Simulation summary

Within r2SCAN+rVV10, La4BiSe3 (I4/mmm) is found to have a mean net atomic charge of La from Bader analysis of 1.55 e, a mean net atomic charge of Bi from Bader analysis of -1.67 e and a mean net atomic charge of Se from Bader analysis of -1.51 e. NH4CsBr2 (I41/amd) was studied in r²SCAN, where its nearest-neighbour N–H distance equals 1.02 angstrom, its nearest-neighbour H–Br distance equals 2.72 angstrom and its nearest-neighbour Cs–Br distance equals 3.54 angstrom. Within r²SCAN, V2Mo4Ge3C3 (C2/c) is found to have a nearest-neighbour V–C distance of 2.04 angstrom, a nearest-neighbour Mo–C distance of 2.13 angstrom and a nearest-neighbour V–Ge distance of 2.62 angstrom. Within r²SCAN, Zr10Ga6C (P-31m) is found to have a gallium electric field gradient (Vzz) of 5.69 ×10²¹ V/m², a gallium electric field gradient (EFG) asymmetry parameter of 0.13, a magnitude of CQ(Ga) of 23.5 MHz, a highest Ga NQR frequency of 11.8 MHz, a carbon electric field gradient (Vzz) of -0.32 ×10²¹ V/m² and a carbon electric field gradient (EFG) asymmetry parameter of 0.00. K3P (P63/mmc) was studied in r2SCAN+rVV10, where its ∂Eg/∂p equals 87.3 meV/GPa, its calculated hydrostatic deformation potential of the gap (dE_g/dlnV) equals -1.46 eV, its calculated volume deformation potential of the minimum direct band gap equals -1.85 eV and its bulk modulus equals 16.7 GPa. Ti3Ni2Zn (P4/mmm) was studied in r²SCAN, where its K0 equals 143 GPa. Within r²SCAN, Mg4Pd3Sn8 (P-4m2) is found to have a 4d orbital population per Pd atom (occupied states) of 9.5, a centroid of the occupied Pd 4d PDOS (EF = 0) of -3.54 eV, a 5s orbital population per Sn atom (occupied states) of 1.6, a centroid of the occupied Sn 5s PDOS (EF = 0) of -7.04 eV, a 5p orbital population per Sn atom (occupied states) of 2.8 and a centroid of the occupied Sn 5p PDOS (EF = 0) of -2.91 eV. Within r²SCAN, Sc4AuAlC2 (P-6m2) is found to have a ΔEf of -0.61 eV per atom.